anatase TiO2 in I41/amd, +3% shear strain between [001] and [100] | r2SCAN | ΔE vs. the undeformed cell 1.621 meV atom⁻¹ | τ_shear 1.523 GPa
magnesium silicide in Fm-3m, applied [001]–[110] shear of +1.5% | CHGNet 0.3.0 (machine-learned potential) | ΔE vs. the undeformed cell 0.094 meV atom⁻¹ | τ_shear 0.092 GPa